crystal  symmetry  case  method  remark  result
LiAuSn2  P-3m1, trigonal  -  DFT-LDA  -  N(E) within ~0.2 eV of E_F 0.355 states/eV per atom; average Fermi velocity 9.859 10⁵ m/s
AgAl  R-3m, rhombohedral  -  PW91  -  N(E) within ~0.2 eV of E_F 0.294 states/eV per atom
PdTeSe  C2/m, monoclinic  -  DFT (PBE)  -  N(E) within ~0.2 eV of E_F 0.460 states/eV per atom
ordered W0.8Mo0.2  R-3m, rhombohedral  (0001) surface, d_slab = 9.1 Å  r2SCAN meta-GGA  -  N(E) within ~0.2 eV of E_F 0.676 states/eV per atom
nickel disilicide  Fm-3m, cubic  -  DFT-LDA  -  N(E) within ~0.2 eV of E_F 0.297 states/eV per atom; average Fermi velocity 6.777 10⁵ m/s
palladium  -  -  DFT (PBEsol)  doubtful: the average over energy may be far from the value at the Fermi level itself, and can even change the other way  N(E) within ~0.2 eV of E_F 2.141 states/eV per atom
germanium diselenide  P-3m1, trigonal  ultrathin sheet, 4-layer stack  optB86b-vdW  -  N(E) within ~0.2 eV of E_F 0.296 states/eV per atom
CoAg  P-6m2, hexagonal  (11-20) surface, d_slab = 9.2 Å  optB88-vdW  -  N(E) within ~0.2 eV of E_F 1.160 states/eV per atom; degree of spin polarisation around E_F -65.65 %; largest local spin magnetic moment μ_spin 1.704 Bohr magnetons
rock-salt hafnium nitride  Fm-3m, cubic  (001) surface, d_slab = 9.1 Å  PW91  -  N(E) within ~0.2 eV of E_F 0.457 states/eV per atom
Mn2AlB2 MAB phase  Cmmm  (100) surface, 7.2 Å film  DFT (PBEsol)  -  N(E) within ~0.2 eV of E_F 0.625 states/eV per atom; degree of spin polarisation around E_F 2.16 %; largest local spin magnetic moment μ_spin 2.383 Bohr magnetons
In  Im-3m  (111) surface, 18.7 Å film  DFT (PBE)  doubtful  N(E) within ~0.2 eV of E_F 0.373 states/eV per atom
PdNiSi2  P21/m  (001) surface, 11.7 Å film  DFT (PBEsol)  -  N(E) within ~0.2 eV of E_F 0.444 states/eV per atom
ScSn3  P63/mmc, hexagonal  (0001) surface, d_slab = 11.3 Å  r2SCAN+SOC  -  N(E) within ~0.2 eV of E_F 0.680 states/eV per atom
LiC6  P6/mmm, hexagonal  (10-10) surface, d_slab = 7.5 Å  DFT (PBEsol)  -  N(E) within ~0.2 eV of E_F 0.323 states/eV per atom
cupric oxide  P42/mmc, tetragonal  (101) surface, d_slab = 5.1 Å  PBE+D3(BJ)  -  N(E) within ~0.2 eV of E_F 0.703 states/eV per atom
Th2SiGe  Pmc21  (010) surface, 5.9 Å film  DFT (PBEsol)  -  N(E) within ~0.2 eV of E_F 1.176 states/eV per atom